- MnCoPdNi [Pmmm]: MACE-MPA-0 (machine-learned potential) (remark: without LO-TO splitting) highest phonon wavenumber at q = 0 (without LO–TO splitting) 229 cm⁻¹